At the r2SCAN+rVV10 level, the band of the rock of CH3 bonded to In (mixed with the motion of the slab's own bonds; 3 modes per cell) at the reacting site after the step O-SiMe3* + InMe3 → O-InMe2* + SiMe4 (earlier: SiMe3(NMe2) binds at O-H and loses NMe2 as HNMe2) on (101)-oriented alpha-cristobalite SiO2 with 4.9 Q3 Si-OH surface sites per nm² (1.6 nm² cell) (remark: the product may have lower forms; less sure, as it couples to atoms that were held) shows a fraction of the band's vibrational character from the assigned motion of 73 %.
According to r2SCAN+rVV10, the band of the scissor of CH2 bonded to two C (one mode per cell) at the reacting site after the step N-H* + Ru(EtCp)(dmpd) → N-Ru(EtCp)* + Hdmpd (dmpd = 2,4-dimethylpentadienyl) on β-Si3N4(0001) with 6.0 NH2 and 6.0 NH per nm² (1.5 nm² cell) (remark: the product may have lower forms) has a fraction of the band's vibrational character from the assigned motion of 78 %.
According to r2SCAN+rVV10, the band of the rock of CH3 bonded to Al (mixed with the Al-C stretch of CH3 bonded to Al; the 3rd highest in wavenumber of 4 such; one mode per cell) at the reacting site before the step AlMe2* → AlMe* + Me* (earlier: AlMe3 monomer dissociates at its bond to Me) on bare amorphous-InGaZnO4 surface (1.2 nm² cell) (remark: one small patch, and a learned potential made the glass) has a fraction of the band's vibrational character from the assigned motion of 66 %.
At the r2SCAN+rVV10 level, the band of the rock of GeH2 bonded to two Ge (mixed with the rock of GeH2 bonded to Ge; one mode per cell) at the reacting site after the step Ge2H6(g) → Ge2H5* + H* (at neighbouring atoms of two dimers in one row (bare Si and bare Ge)) on clean Si(001)-2×1 (2.4 nm² cell) (remark: the product may have lower forms; less sure, as it couples to atoms that were held) shows a fraction of the band's vibrational character from the assigned motion of 57 %.
At the r2SCAN+rVV10 level, the band of the antisymmetric deformation of CH3 bonded to Ru and Si (mixed with the antisymmetric deformation of CH3 bonded to Si; the higher in wavenumber of 2 such; 2 modes per cell) at the reacting site after the step SiHMe3 → SiMe3* + H* on bare (0001)-oriented Ru (1.0 nm² cell) (remark: the product may have lower forms) shows a fraction of the band's vibrational character from the assigned motion of 73 %.
According to r2SCAN+rVV10, the band of the rock of CH3 bonded to Si (mixed with the antisymmetric Si-C stretch of CH3 bonded to Si; the 2nd highest in wavenumber of 3 such; 2 modes per cell) at the reacting site after the step N-H* + SiMe3(NMe2) → N-SiMe3* + HNMe2 on aminated monoclinic-phase HfO2(001) surface with 3.8 nm⁻² bridging NH2 plus 3.8 nm⁻² bridging OH (1.1 nm² cell) (remark: the product may have lower forms) has a fraction of the band's vibrational character from the assigned motion of 64 %.